| Crystal | Symmetry | System | Method | Remark | Result |
|---|---|---|---|---|---|
| β-silicon nitride | - | Re_Si center, overall spin moment 1 μB when the defect charge is -2, 0 μB when it is -3 | r2SCAN | one charge is never the lowest (negative U); from an extrapolated curve; such barriers missed their lab check, and real ones can be far lower | classical h⁺ capture barrier (CCD curve crossing, q_initial = -3) 2.11 eV |
| monoclinic hafnium dioxide | P2_1/c | Fe_Hf center, overall spin moment 5 μB when the defect charge is +1, 4 μB when it is 0 | DD-r2SCAN | the spin is unsure; a lower electronic state was found; the host also self-traps holes; from an extrapolated curve; such barriers missed their lab check, and real ones can be far lower | classical h⁺ capture barrier (CCD curve crossing, q_initial = 0) 0.00 eV; nonradiative hole capture barrier in the Marcus approximation, charge state 0 before capture 0.01 eV |